DFT results

YScTa2O8 [P2]
functional: SevenNet-0 (machine-learned potential)
shear modulus (Hill average): 53.85 GPa
Young's modulus (Hill average): 143.7 GPa
Poisson's ratio (Hill average): 0.334
longitudinal speed of sound in a polycrystal: 5.621 km/s
transverse speed of sound in a polycrystal: 2.805 km/s
elastic Debye temperature: 402.5 K

HfSiN2O [Cm]
functional: MACE-MPA-0 (machine-learned potential)
shear modulus (Hill average): 58.72 GPa
Young's modulus (Hill average): 146.3 GPa
highest zone-centre vibration of the computed cell: 875.9 cm⁻¹
Poisson's ratio (Hill average): 0.246
longitudinal speed of sound in a polycrystal: 5.473 km/s
transverse speed of sound in a polycrystal: 3.178 km/s

CsRbNi2Cl6 [P-6m2]
functional: PBE
shear modulus (Hill average): 5.83 GPa
Young's modulus (Hill average): 15.51 GPa
highest zone-centre vibration of the computed cell: 264.3 cm⁻¹
largest spin moment on one atom: 1.483 μB
energy of mixing from RbNiCl3 and CsNiCl3 in the P63/mmc structure: 1.900 meV/atom
Poisson's ratio (Hill average): 0.331

Bi2Sb2S3Te3 [Cm]
functional: PET-OMAD-S+D3(BJ) (machine-learned potential)
shear modulus (Hill average): 12.38 GPa
Young's modulus (Hill average): 33.65 GPa
Poisson's ratio (Hill average): 0.359
longitudinal speed of sound in a polycrystal: 2.792 km/s
transverse speed of sound in a polycrystal: 1.308 km/s
elastic Debye temperature: 147.7 K

Al6As2PSb3 [Cm]
functional: PET-OMat-S (machine-learned potential)
shear modulus (Hill average): 32.31 GPa
Young's modulus (Hill average): 81.58 GPa
highest zone-centre vibration of the computed cell: 387.5 cm⁻¹
energy of mixing from Al2AsSb and Al2PSb in the R3m structure: -0.860 meV/atom

Hf4AlNbC6 [C2]
functional: MACE-MPA-0 (machine-learned potential)
shear modulus (Hill average): 157.7 GPa
Young's modulus (Hill average): 391.9 GPa
highest zone-centre vibration of the computed cell: 688.2 cm⁻¹
energy of mixing from Hf5NbC6 and Al5NbC6 in the C2/m structure: 54.24 meV/atom
Poisson's ratio (Hill average): 0.242
longitudinal speed of sound in a polycrystal: 6.682 km/s

ScIn2Al2N5 [R3m]
functional: PBEsol
shear modulus (Hill average): 57.92 GPa
Young's modulus (Hill average): 154.8 GPa
elastic constant C11: 259.2 GPa
elastic constant C12: 109.1 GPa

Nb3Ir [Pm-3n]
functional: PET-OMat-S (machine-learned potential)
shear modulus (Hill average): 108.0 GPa
Young's modulus (Hill average): 277.6 GPa
elastic constant C11: 422.6 GPa
elastic constant C12: 111.8 GPa
elastic constant C44: 84.34 GPa
Poisson's ratio (Hill average): 0.285

ordered AlAs0.75P0.25 [P-43m]
functional: PET-OMAD-S (machine-learned potential)
shear modulus (Hill average): 37.25 GPa
Young's modulus (Hill average): 95.09 GPa
highest zone-centre vibration of the computed cell: 390.8 cm⁻¹
energy of mixing from AlP and AlAs in the F-43m structure: 3.763 meV/atom
Poisson's ratio (Hill average): 0.276
Vickers hardness (empirical estimate): 5.625 GPa

Pt6Ta2Si [P-6]
functional: PET-OMAD-S (machine-learned potential)
shear modulus (Hill average): 33.26 GPa
Young's modulus (Hill average): 95.30 GPa
elastic constant C11: 339.3 GPa
elastic constant C12: 248.9 GPa
elastic constant C13: 177.4 GPa
elastic constant C33: 279.5 GPa

Zr2TiSi3O12 [P2]
functional: rigid-ion Morse (force field)
shear modulus (Hill average): 16.04 GPa
Young's modulus (Hill average): 42.58 GPa
highest zone-centre vibration of the computed cell: 1032 cm⁻¹

ZrSiC2 [R3m]
functional: PET-OMat-S (machine-learned potential)
remark: doubtful: the cell is unstable against strain in DFT
shear modulus (Hill average): 54.06 GPa
Young's modulus (Hill average): 145.1 GPa
elastic constant C11: 262.9 GPa
elastic constant C12: 81.47 GPa
elastic constant C13: 90.27 GPa
elastic constant C33: 335.4 GPa

ordered In0.5Al0.5GaO3 [Cm]
functional: MACE-MPA-0 (machine-learned potential)
shear modulus (Hill average): 63.13 GPa
Young's modulus (Hill average): 164.7 GPa
highest zone-centre vibration of the computed cell: 693.2 cm⁻¹
energy of mixing from InGa3O6 and InAl3O6 in the Cm structure: 5.569 meV/atom
Poisson's ratio (Hill average): 0.305
longitudinal speed of sound in a polycrystal: 6.407 km/s

Ni2Ag3 [C2/m]
functional: PET-OMat-S (machine-learned potential)
shear modulus (Hill average): 36.63 GPa
Young's modulus (Hill average): 99.50 GPa

InGa3Al2P6 [P3m1]
functional: PBE
shear modulus (Hill average): 44.15 GPa
Young's modulus (Hill average): 110.6 GPa
elastic constant C11: 138.3 GPa
elastic constant C12: 47.87 GPa

Co2Cr3FeO8 [R-3m]
functional: SevenNet-0 (machine-learned potential)
remark: not the ground state
shear modulus (Hill average): 44.50 GPa
Young's modulus (Hill average): 122.2 GPa
highest zone-centre vibration of the computed cell: 661.0 cm⁻¹
energy of mixing from CoFe2O4 and CoCr2O4 in the Fd-3m structure: 4.421 meV/atom
Poisson's ratio (Hill average): 0.373
longitudinal speed of sound in a polycrystal: 6.665 km/s